- Al3P2As in Imm2: PET-OMat-S (machine-learned potential) formation energy -0.6 eV per atom
- tetragonal Al2TaTi in P4/mmm: PET-OMAD-S (machine-learned potential) formation energy -0.3 eV per atom
- orthorhombic WTaCN in Pmm2: DFT-r2SCAN (remark: doubtful: it includes the strain energy of another functional's geometry) formation energy -0.7 eV per atom
- tetragonal MgScCH in P4/mmm: DFT-PBEsol formation energy -0.4 eV per atom
- rhombohedral ordered GaP0.2As0.8 in R3m: DFT-PBEsol formation energy -0.3 eV per atom
- hexagonal HgSiN2 in P-6m2: PBE+D3(BJ) formation energy 1.2 eV per atom
- ordered MnSe0.5Te0.5, ultrathin sheet: DFT-PBEsol (remark: not the ground state) formation energy 0.0 eV per atom
- hexagonal CdPbSe2 in P-6m2: SevenNet-l3i5 (machine-learned potential) (remark: doubtful: it includes the strain energy of another functional's geometry) formation energy -0.4 eV per atom
- monoclinic Ti3ZrSi2Ge2 in Pm: LAK (remark: doubtful: it includes the strain energy of another functional's geometry) formation energy -0.7 eV per atom
- trigonal Al2GaInP4 in P3m1, P3m1 order with 30% unlike pairs: DFT-PBE (remark: doubtful: it includes the strain energy of another functional's geometry) formation energy -0.5 eV per atom
- orthorhombic ordered Nb0.25Ta0.75Si in Pmm2: DFT-PBE formation energy -0.3 eV per atom
- Mg2Cd2HgSe5 in P3m1: DFT-PBEsol (remark: doubtful: it includes the strain energy of another functional's geometry) formation energy -0.7 eV per atom
- CaCu5-type Pt5Sr: MACE-MPA-0 (machine-learned potential) formation energy -0.5 eV per atom
- Nb2MoCN2 in P3m1: DFT-PBE formation energy -0.8 eV per atom
- monoclinic AlFeLa2O6 in C2/m: DFT-r2SCAN (remark: doubtful: it includes the strain energy of another functional's geometry) formation energy -3.2 eV per atom
- cubic Ag3Pt in Pm-3m: DFT-r2SCAN formation energy 0.0 eV per atom